Calculated properties

With the study of adsorption in BEEF-vdW (on RPBE's structures), we obtain for the (0001) surface of Ni8Rh4GeSb8Te7 [P3m1] (slab: large) a spread of the adsorption energy of C over BEEF-vdW's ensemble of 0.25 eV, a spread of the adsorption energy of CH3 over BEEF-vdW's ensemble of 0.12 eV and a spread of the adsorption energy of C less that of CH3 over BEEF-vdW's ensemble of 0.22 eV.